Simulation summary

| compound | symmetry | case | theory | lowest optical phonon frequency at Γ (imaginary shown as negative) [cm⁻¹] |
|---|---|---|---|---|
| BeCd6Te7 | R3 | - | PET-OMAD-S (machine-learned potential) | 37.49 |
| Cd5SeTe4 | I-4m2 | - | CAM-B3LYP | 34.32 |
| Pt10AlGaAs2 | I4/mmm | - | DFT-HSE06 | 24.96 |
| Rb2NiCl5 | I4mm, no. 107 | - | MACE-MPA-0 (machine-learned potential) | 48.55 |
| K2PbCl4 | C2/m | - | WC | 49.17 |
| Ga4Al4Se7S | P3m1, no. 156 | - | PET-MAD-S 1.6+D3(BJ) (machine-learned potential) | 14.04 |
| Pt2NiSn | P4/mmm, no. 123 | - | optB86b-vdW | 73.01 |
| palladium sulfide | P6_3/mmc, no. 194 | +2% biaxial strain in the (0001) plane, other dimensions held | MACE-MPA-0 (machine-learned potential) | 53.02 |
| TaRhPtZn | I-4m2, no. 119 | - | PET-OMat-S (machine-learned potential) | 121.2 |
| CdZn7S6Se2 | P3m1, no. 156 | - | Stillinger-Weber (force field) | 31.39 |
| LiTiRhPb | F-43m, no. 216 | - | rVV10 | 154.0 |
| ScIrRuB2 | I-4m2, no. 119 | - | DFT-PBEsol | 163.3 |